Computed values

Na3OCl (Pm-3m), +1% (001) biaxial strain by DFT (LDA) => density 2.331 g/cm³, mean distance to the nearest neighbour 2.382 Å, shortest distance from Cl to its first shell of neighbours 3.112 Å, longest distance from Cl to its first shell of neighbours 3.133 Å, strain normal to the (001) plane -0.356 %